Simulation summary

compound & symmetry & case & functional & result \\
\hline
NaY$_{2}$AgSe$_{4}$ & P2/m & -3% uniaxial strain along [010] & DFT-PBEsol & energy relative to the unstrained cell 5.652 meV/atom; uniaxial stress, positive in tension -2.535 GPa \\
LaAgOSe & P4/nmm & +1% uniaxial strain along [001] & DFT-PBEsol & energy relative to the unstrained cell 0.350 meV/atom; uniaxial stress, positive in tension 0.589 GPa \\
21R-silicon carbide & R3m & +1.2% uniaxial strain along [1-100] & PET-OMAD-S+D3(BJ) (machine-learned potential) & energy relative to the unstrained cell 2.042 meV/atom; uniaxial stress, positive in tension 5.325 GPa \\
Sc$_{2}$AlN$_{3}$ & P$\bar{3}$m1 & -1.5% biaxial strain in the (0001) plane & DFT (LDA) & energy relative to the unstrained cell 8.151 meV/atom; mean in-plane stress, positive in tension -8.986 GPa \\